At the DFT-LDA level, polar orthorhombic (Pca21) Hf0.5Zr0.5O2 with Ca on 3.12% of the cation sites, compensating vacancies on 1.56% of the O sites and uncompensated vacancies on 1.56% of the O sites (stress-free, one quasi-random Zr16Hf15CaO62 cell) (remark: not checked against measurements) shows a Hill bulk modulus of 228 GPa and a Hill shear modulus of 105 GPa.

At the DFT-LDA level, polar orthorhombic (Pca21) ZrO2 with C on 1.56% of the anion sites and compensating vacancies on 1.56% of the O sites (stress-free, Zr32CO62 cell) (remark: not checked against measurements) shows a Hill bulk modulus of 230 GPa and a Hill shear modulus of 101 GPa.